Crystal	Space group	System	Method	Electronic density of states near the Fermi level (within about 0.4 eV) [states/eV per atom]
Ru7CuAl6	P4/mmm, no. 123	Cd_{Al} defect (site 1 of 3), 8.33% Cd	PBEsol	0.923